Computed values

compound; space group; system; method; result; measured
Ti5Co6Al; Immm; -; DFT (r2SCAN); "max. atomic moment 1.32 μ_B; magnetization 0.36 T; absolute DOS spin polarization at EF 80 %; energy gain of the FM state over the most stable alternative spin configuration 77 meV per magnetic atom"; -
full-Heusler Co2TiSn(110) slab; -; slab: large; learned potential, on a structure that it relaxed and DFT didn't; "H adsorption energy from a machine-learned potential (geometry optimized with that potential, not DFT) -0.90 eV; N adsorption energy from a machine-learned potential (geometry optimized with that potential, not DFT) -1.63 eV; MLIP-predicted adsorption energy difference (H minus N) at the MLIP-optimized geometry without DFT reoptimization 0.73 eV"; -
hafnium molybdenum nitride (HfMoN2); P63/mmc; (10-12) surface plane; DFT (r2SCAN); work function 3.92 eV; -
intermetallic Co3Pd; P63/mmc; Tb in dilute solid solution; DFT (r2SCAN); "solution enthalpy ΔH_sol of terbium 0.67 eV; ΔH_sol(Tb) at saturation 4.27 eV; misfit volume of Tb 15.4 Å³"; -
intermetallic Sr7Au5; C2/m; -; DFT (r2SCAN); formation energy per atom -0.70 eV per atom; -
yttrium oxide (Y8O); P-3m1; no spin; DFT (r2SCAN); volume 29.2 Å³ per atom; -
CuSi15B8P8(001) slab; C2; -; DFT (r2SCAN); γ_surf 1.40 J/m^2; -
calcium gallate; Fd-3m; -; r2SCAN+rVV10; "D_calc 4.97 g/cm3; cohesive energy 5.23 eV per atom"; -
Cd2ZnO3; Cmc21; -; hybrid DFT (HSE06); formation energy per atom -1.19 eV per atom; -
lithium iron aluminum oxide (Li3FeAl2O6); C2/m; -; DFT (r2SCAN); "G-modulus 98 GPa; Young's modulus 241 GPa"; -
BaIrGe3; I4mm; -; DFT (r2SCAN); bulk elastic modulus 90 GPa; -
nickel telluride (Ni3Te2); P21/m; -; DFT (r2SCAN); net magnetic moment μ 0.00 Bohr magnetons per atom; -
YGa2; P6/mmm; -; DFT (r2SCAN); bulk elastic modulus 82 GPa; -
intermetallic ThNi2Al3; P6/mmm; -; DFT (r2SCAN); volume 16.4 Å³ per atom; -
tetragonal sodium thioantimonate; P-421c; -; a fit to the RPA's screening (on r2SCAN's bands); screening parameter μ 1.19 Å⁻¹; -
rubidium iron fluoride (RbFeF3); Cmmm; -; r2SCAN+U; formation energy per atom -2.78 eV per atom; -
calcium lead titanium oxide (Ca7PbTi8O24); I-4m2; (211) surface plane; DFT (r2SCAN); γ_surf 1.19 J/m^2; -
indium gallium nitride (InGa3N4); Cm; Pd atom occupying an In lattice site; the study of a defect (r2SCAN, against HSE06's band edges); mid-gap defect formation energy in the most favourable chemical-potential limit 5.08 eV; -
wurtzite-stannite Cu2CdSiS4; -; -; hybrid DFT (HSE06); calculated smallest direct band-gap energy Eg,dir 2.39 eV; band gap = 2.45 eV (orthorhombic)
Ga2AsSe; P4/mmm; -; DFT (PBEsol); bulk elastic modulus 78 GPa; -
Ga7Te10; R32; Ag on Ga's site; r2SCAN+rVV10, against HSE06's band edges; "acceptor energy level EA measured from the top of the valence band 0.72 eV; depth ΔE of the deepest defect level from the closer of Ec and Ev 0.72 eV"; -
lithium vanadium oxide (Li6V2O7); P-1; -; hybrid DFT (HSE06); calculated smallest direct band-gap energy Eg,dir 3.02 eV; -
silver cadmium aluminum selenide (AgCd2AlSe4); I-42m; -; DD-RSH-CAM with spin-orbit coupling; calculated Eg^dir − Eg (DD-RSH-CAM) 0.00 eV; -
Ti8NiCu3; P4/mmm; -; DFT (r2SCAN); "D_calc 5.82 g/cm3; energy above the convex hull of competing phases 0 meV/atom; cohesive energy 4.64 eV per atom; density of states at the Fermi level 0.54 per eV per atom"; -